Q: What does RPBE on rescaled r²SCAN geometries give for a substrate-free layer, 1.89 nm thick, parallel to the (001) plane of tetragonal platinum silicide Pt2Si in I4/mmm, No. 139 (13 atomic planes thick, silicon outermost on each side)?
A: The g(EF), electronic density of states per atom at the Fermi level is 0.387 states/(eV atom).

Q: What does DFT-r2SCAN give for an O atom (bonded to 2 Ga and 2 Zn; 2.93 Å from the defect) at interstitial H (charge -1; as H on metal; nearest metals Zn at 1.8 Å, In at 1.8 Å, In at 2.7 Å, Zn at 3.3 Å and Zn at 3.3 Å) in amorphous In-Ga-Zn-O (In:Ga:Zn = 3:2:1) (remark: not checked against measurements; a learned potential made the glass; usually not the lowest form at this charge; without the cell's charged background, about 0.2 eV higher per unit of positive charge; with the core hole its sign may differ)?
A: The initial-state O 1s binding energy relative to the average for oxygen in the defect-free film is 0.13 eV and the initial-state O 1s core-level binding energy shift relative to the same atom in the defect-free structure is 0.21 eV.